Compound & Symmetry & Case & Method & Remark & Result & measured \\
\hline
NiPdGeSi & Pmn2_1, #31 & -1% biaxial strain in the (100) plane & PBE & - & unit cell dimension a 3.398 Å; cell length b 5.670 Å; cell parameter along the c axis 5.986 Å; mass density 7.656 g cm⁻³; average nearest-neighbor distance 2.405 Å; distance from palladium to the closest atom in its first coordination shell 2.449 Å & - \\
Lu2GaAlO6 & R3 & - & HSEsol & - & theoretical electronic band gap 5.74 eV & - \\
Zn2CdMg3O6 & P3m1, #156 & - & PBEsol & - & unit cell dimension a 3.300 Å; cell parameter along the c axis 15.91 Å; mass density 4.562 g cm⁻³; average nearest-neighbor distance 1.986 Å & - \\
vanadium(III) chloride & - & 2D form, on the lattice of CrCl3 & PBE & - & work function 5.85 eV & - \\
ordered MgSe0.4Te0.6 & Cm, #8 & - & r2SCAN+D4 & - & conduction-band effective mass 0.21 mₑ & - \\
SnBeCTe & I2_12_12_1, #24 & - & TPSS & doubtful: it includes the strain energy of another functional's geometry & E_form 0.41 eV per atom & - \\
Ge4SnC3 & P3m1 & - & PBE & - & density of states within about 0.2 eV of the Fermi energy 0.223 states/eV per atom & - \\
Sb2Sn2O7 & Fd-3m, #227 & - & r2SCAN & - & conduction-band effective mass 0.40 mₑ & - \\
B2 CoGa & Pm-3m & -4.5% biaxial strain in the (001) plane & PBEsol & doubtful: differences from other cells or methods may come from unequal k-meshes, smearings or other settings & lowest optical-branch frequency at the BZ center (negative for an imaginary mode) 239.1 1/cm & - \\
NbZrCN & Pmm2, #25 & - & PBE & - & mass density 7.193 g cm⁻³; average nearest-neighbor distance 2.259 Å; unit cell dimension a 2.891 Å; cell length b 3.110 Å; cell parameter along the c axis 5.396 Å; Zr-site bond length averaged over the 6 nearest neighbours 2.353 Å & - \\
MoAl2 & Fm-3m, #225 & - & EAM (force field) & - & lowest optical-branch frequency at the BZ center (negative for an imaginary mode) 167.4 1/cm & - \\
ZrSi2O6 & C2, #5 & - & PBE & - & Zr-site bond length averaged over the 4 nearest neighbours 1.965 Å & - \\
B2 NiGa & Pm-3m & -1% biaxial strain in the (110) plane & SevenNet-0 (machine-learned potential) & - & energy difference ΔE with respect to the unstrained lattice 1.347 meV atom⁻¹; mean in-plane normal stress in the tension-positive convention -1.810 GPa & - \\
SnVSe4 & - & 2D form, -2% uniaxial strain along a shortest lattice vector & PBEsol & - & work function 5.37 eV & - \\
NiPd2ZrGe4 & Pm, #6 & - & RPBE & - & density of states within about 0.2 eV of the Fermi energy 0.476 states/eV per atom & - \\
cubic calcium stannate & - & - & PBE & - & lowest optical-branch frequency at the BZ center (negative for an imaginary mode) -138.9 1/cm & - \\
GaInSbAs & R3m, #160 & - & PBEsol & doubtful & E_form -0.09 eV per atom & - \\
Sn2Ni3PdSi2 & Pm, #6 & -1% biaxial strain in the (001) plane & WC & - & density of states within about 0.2 eV of the Fermi energy 0.482 states/eV per atom; energy difference ΔE with respect to the unstrained lattice 1.533 meV atom⁻¹; mean in-plane normal stress in the tension-positive convention -1.352 GPa & - \\
CrBaO2 & P4/mmm, #123 & -1% biaxial strain in the (001) plane & PBE & - & perpendicular strain ε_⊥ along the (001) normal 0.782 % & - \\
manganese telluride & R-3m, #166 & - & PBE & - & mass density 6.282 g cm⁻³; average nearest-neighbor distance 2.890 Å; unit cell dimension a 4.078 Å; cell parameter along the c axis 10.05 Å; Te-site bond length averaged over the 6 nearest neighbours 2.890 Å & MnTe (α, NiAs type, P63/mmc): density = 6.14 g/cm³ (from older lattice constants, X-ray lattice constants) \\
Ca2Mg4AsBi3 & Cm, #8 & - & HSE06@PBE & - & theoretical electronic band gap 1.01 eV & - \\
Ti8C5 & R-3m, #166 & at 12 GPa & PBE & - & unit cell dimension a 6.018 Å; cell parameter along the c axis 14.52 Å; mass density 4.847 g cm⁻³; average nearest-neighbor distance 2.085 Å; distance from titanium to the closest atom in its first coordination shell 2.077 Å; largest Ti–ligand distance in the first coordination shell 2.121 Å & Ti8C5 (trigonal ordered, R-3m) at ambient pressure: a = 6.115, c = 14.9 Å \\
palladium ditelluride & P-3m1, #164 & -0.8% biaxial strain in the (0001) plane & PBEsol & - & unit cell dimension a 4.008 Å; cell parameter along the c axis 5.111 Å; mass density 8.448 g cm⁻³; average nearest-neighbor distance 2.691 Å; distance from tellurium to the closest atom in its first coordination shell 2.691 Å; largest Te–ligand distance in the first coordination shell 2.691 Å & unstrained PdTe2 (Cd(OH)2 (C6) type, P-3m1): density = 8.3 g/cm³ (single crystal, X-ray density); unstrained PdTe2 (merenskyite, P-3m1): a = 4.037, c = 5.132 Å \\
GeSi2N4 & Pm, #6 & at 3 GPa & PBEsol & - & conduction-band effective mass 0.42 mₑ & - \\